First-principles data

DFT (PBEsol) predicts that Ti3MoRu2 (P4/mmm) has a bulk modulus B0 of 216 GPa.